adsorbed CH3Br on Mo(111)
functional: detailed balance with unit sticking on rev-vdW-DF2
remark: this method missed its lab check on binding energies
log10 of the desorption rate constant in s⁻¹ (200 °C): 7.3
log10 of the desorption rate constant in s⁻¹ (300 °C): 8.6
log10 of the desorption rate constant in s⁻¹ (400 °C): 9.4

AlCl2I on Al/Ni-terminated NiAl(110)
functional: detailed balance with unit sticking on r2SCAN+rVV10//rev-vdW-DF2
remark: the same calculation in rev-vdW-DF2 missed its lab check on binding energies; a pose with a barely broken bond is lower; some starts fell apart, so it may be short-lived
log10 of the desorption rate constant in s⁻¹ (200 °C): -3.6
log10 of the desorption rate constant in s⁻¹ (300 °C): -0.1
log10 of the desorption rate constant in s⁻¹ (400 °C): 2.4